* W2Cr [I4/mmm], (001) surface, 13.7 Å film: PBEsol+DMFT maximum dynamically screened moment of a d shell in the paramagnetic state 0.129 μB, max. d-shell μ<sub>inst</sub> 1.843 μB, ratio of the quasiparticle effective mass to the band mass 1.058
* B1 La2 Pd1 Pt6 [No. 166], yttrium at the lanthanum position, site fraction 1/8: HISS DOS within ~0.4 eV of E<sub>F</sub> 0.410 states/eV per atom
* ordered Cd<sub>0.5</sub>Zn<sub>0.5</sub>S<sub>0.75</sub>Te<sub>0.25</sub> [No. 6], neutral vacancy on the sulfur sublattice (site 1 of 3), calculated in a cell of 32 atoms: PBEsol calculated maximum bandgap in the neighbourhood of the Fermi energy 1.302 eV, calculated E<sub>LUMO</sub> − E<sub>HOMO</sub> 1.302 eV
* Cd1 F6 Sn1 [No. 123]: HSE06 (remark: doubtful: the run may have ended in a false, metastable or unconverged electronic or spin state) calculated band-gap energy 0.16 eV
* Ga4 Ge1 N6 Zn1 [No. 8], tin at the gallium position (site 1 of 2), site fraction 1/12: r²SCAN energy of substitution 3.16 eV
* Ni5 Si2 [No. 10], silver at the nickel position (11-fold site), site fraction 1/20: HSE06 DOS within ~0.4 eV of E<sub>F</sub> 0.285 states/eV per atom
* Cu8 Se1 [No. 139], (100) slab, 3.9 Å thick film: LDA (remark: doubtful: it includes the strain energy of another functional's geometry) surface formation energy 2.25 J/m²
* CuInCrS4 [Imma]: LDA DOS within ~0.4 eV of E<sub>F</sub> 0.578 states/eV per atom, spin polarization near E<sub>F</sub> 52.31 %, highest spin moment of any atom 2.960 μB